First-principles data

With OFR2, we obtain for the (1 1 1) surface of intermetallic Rh3Ga (No. 221) (thickness t = 13.1 Å) (remark: doubtful: it includes the strain energy of another functional's geometry) an E_surf of 1.69 J/m².
With r2SCAN, we obtain for the (0 0 1) surface of lanthanum platinum arsenide (La2PtAs) (No. 63) (thickness t = 8.7 Å) an E_surf of 1.13 J/m².
With r²SCAN+D3(BJ)-ATM, we obtain for the (1 0 0) surface of ScAsS (No. 129) (thickness t = 9.1 Å) an E_surf of 1.16 J/m².
With MACE-MPA-0 (machine-learned potential), we obtain for the (11-20) surface of intermetallic Co3Ag2Cu2 (No. 160) (thickness t = 5.2 Å) an E_surf of 1.28 J/m².
With r²SCAN+D3(BJ), we obtain for the (0 0 1) surface of intermetallic Sr4Ag (No. 87) (thickness t = 6.0 Å) an E_surf of 0.57 J/m².
With PET-OMAD-S+D3(BJ) (machine-learned potential), we obtain for the (1 0 0) surface of Na2LiPSe4 (No. 82) (thickness t = 10.7 Å) an E_surf of 0.44 J/m².
With PBEsol, we obtain for the (110) surface of Zr2Ni2GaSb (I-42d) (4.2 Å film) an E_surf of 1.92 J/m².
Calculations on the (1 0 0) surface of intermetallic MoCr4 (No. 87) (thickness t = 12.9 Å) with LDA (remark: doubtful: it includes the strain energy of another functional's geometry) yield an E_surf of 3.54 J/m².
Calculations on the (11-20) surface of intermetallic RhAl3 (No. 194) (thickness t = 6.4 Å) with r2SCAN yield an E_surf of 1.38 J/m².
Calculations on the (100) surface of Rb2CdSnTe4 (I-42m) (13.1 Å film) with HSE06 yield an E_surf of 0.15 J/m².
Calculations on the (10-11) surface of intermetallic Ca3Sn (No. 176) (thickness t = 12.4 Å) with vdW-DF3-opt1 (remark: doubtful: it includes the strain energy of another functional's geometry) yield an E_surf of 0.90 J/m².
Calculations on the (1 1 0) surface of intermetallic MoRuAl (No. 107) (thickness t = 8.3 Å) with PET-OMat-S (machine-learned potential) yield an E_surf of 2.43 J/m².
With PBEsol+D3(BJ), we obtain for the (10-10) surface of Ba2NF (R-3m) (10.2 Å film) (remark: doubtful: it includes the strain energy of another functional's geometry) an E_surf of 1.04 J/m².
With r2SCAN, we obtain for the (0 0 1) surface of Rb2MgCl2Br2 (No. 139) (thickness t = 8.4 Å) an E_surf of 0.09 J/m².
With PET-OMat-S (machine-learned potential), we obtain for the (11-20) surface of BaSrPdAl (R3m) (4.4 Å film) an E_surf of 0.45 J/m².
With LDA, we obtain for the (110) surface of MgY2Sc (P4/mmm) (7.4 Å film) (remark: doubtful: it includes the strain energy of another functional's geometry) an E_surf of 1.06 J/m².